Calculated properties

1. (111) face of silicon with every top atom singly terminated by hydrogen and a subsequent HCl loading of 1.7 nm⁻², recoil ejection of H from the surface, outward normal impulse on an outermost hydrogen atom bound to 1 surface silicon atom, recoil energy 4.131 eV, one trajectory in a 1.15 nm² simulation cell at 0 K: r²SCAN molecular dynamics H restoring force (t = 1.98 fs) 2.54 eV/Å, H restoring force (t = 4.34 fs) 2.66 eV/Å, H restoring force (t = 7.51 fs) 1.30 eV/Å, H restoring force (t = 11.71 fs) 0.64 eV/Å, H restoring force (t = 18.8 fs) 0.21 eV/Å